Calculations on CaAl2O4 (P21/m, no. 11) with M05 yield a calculated lowest direct bandgap of 7.981 eV. With optB88-vdW, we obtain for TaAs2 (P6422) a N(E) within ~0.2 eV of EF of 0.603 states/eV per atom. With GGA-PBEsol, we obtain for ZrPdNiSn (F-43m, no. 216) a calculated bandgap of 0.00 eV. Calculations on MgCd2S2Te (P3m1, no. 156) (under 3 GPa) with AM05 yield an atomic volume of 25.9 Å³/atom.